compound & case & functional & remark & result \\
\hline
α-cristobalite SiO$_{2}$(101) slab with single (Q3) silanols at a coverage of 4.9 nm⁻² & Y atom (bonded to 15 C, and to O of the surface) of intact adsorbed Y(MeCp)3, 0.61 nm⁻² coverage & HSE06 ΔSCF on r²SCAN+rVV10 geometries & its lab check passed, but had no case like this; its calibration, in a metal, may not carry over; less sure for a transition metal in a compound & Y 3d5/2 BE (vs. E$_{vac}$ of the adsorbate-free surface, one-point calibration to experiment) 162.06 eV \\
fluorinated bixbyite Y$_{2}$O$_{3}$(111) slab with 3.1 bridge-site F atoms per nm² of surface & surface Y atom (bonded to 5 O; 1.1 Å below the surface's top heavy atom; one of 3 alike) & HSE06 ΔSCF on r²SCAN+rVV10 geometries & its lab check passed, but had no case like this; its calibration, in a metal, may not carry over; less sure for a transition metal in a compound & Y 3d5/2 binding energy (referenced to the vacuum level, calibrated to one measured line) 161.09 eV \\
gaseous tris(methylcyclopentadienyl)yttrium (Y(MeCp)3) & Y atom (bonded to 15 C), in the isolated-molecule limit & RPBE ΔSCF on r²SCAN+rVV10 geometries & its lab check passed, but lacked some of these elements; its calibration, in a metal, may not carry over; less sure for a transition metal in a compound & Y 3d5/2 binding energy (referenced to the vacuum level, calibrated to one measured line) 162.21 eV \\
gaseous tris(ethylcyclopentadienyl)yttrium (Y(EtCp)3) & Y atom (bonded to 15 C), in the isolated-molecule limit & PBEsol ΔSCF on r²SCAN+rVV10 geometries & its lab check passed, but lacked some of these elements; its calibration, in a metal, may not carry over; less sure for a transition metal in a compound & Y 3d5/2 binding energy (referenced to the vacuum level, calibrated to one measured line) 162.18 eV \\